According to PBEsol on HSE06 geometries, C on B's site next to S on N's site in BN [F-43m] (charge +1, spin 1/2, about C3v symmetry, nucleus: B with 4 N at 1.54 to 1.56 Å, 2.28 Å from the atom with the most spin, mean of 3 alike) has an isotropic ¹¹B hyperfine coupling constant of 8.63 MHz, an axial part b of the boron-11 hyperfine tensor (where A∥ = a + 2b) of 0.98 MHz, a ¹¹B quadrupolar coupling constant C_Q of 0.39 MHz and a spin density integrated over the atom's Voronoi cell of 0.016 electrons.